First-principles data

Compound	Symmetry	Case	Theory	G0W0 hole effective mass along the lightest direction [m_0]	m$_h$* (G0W0, heaviest direction) [m_0]	Assured hole DOS mass m$_{dh}$ from single-shot GW [m_0]	Hole complexity factor (G0W0)	Assured Fermi surface complexity factor for holes from G0W0
AgBeAlTe3	Cc	start: r²SCAN, carriers: holes	G0W0@r²SCAN	0.49	0.83	0.68	1.1	1.1
sulvanite copper niobium sulfide	-	start: r²SCAN, carriers: holes	G0W0@r²SCAN	1.04	1.04	1.26	1.3	1.3